Simulation summary

Ru3 Si3 V1 Zr2 (Amm2), +3.6% shear strain between [100] and [010] | PBE | calculated energy band gap: 0.00 eV
TiHfCN (R3m), +1.2% uniaxial strain along [1-100] | PBEsol | calculated energy band gap: 0.00 eV